Simulation summary

According to rev-vdW-DF2//r²SCAN+rVV10, the reaction H* + H* → H2(g) (recombinative desorption; both atoms leave one Si atom) with both atoms from the first of two neighbouring top atoms that aren't dimerised (SiH-H and SiH-H) on H-covered Si(001)-2×1, strained by −3.0% in its plane (2.22 nm² cell) (remark: r2SCAN+rVV10 missed its lab check on barriers) has an Ea of 1.80 eV, a barrier for the back reaction of the adsorbed products of 0.45 eV and an overall reaction barrier, maximum energy rise from any state to a subsequent state, including product desorption of 1.84 eV.

At the rev-vdW-DF2//r²SCAN+rVV10 level, the reaction OH* + HCOOH → O2CH* + H2O on SiOCH model surface of methylated a-SiO2 (2.8 Si-CH3/nm², 1.4 OH/nm²) (simulation cell cross-section 1.45 nm²) (remark: r2SCAN+rVV10 missed its lab check on barriers; one patch of a glass that a learned potential made; the saddle covers only part of the step; the slab may have a lower form) shows a reaction barrier from the adsorbed state of 0.97 eV and an energy of the transition state with respect to the separated reactants of 0.24 eV.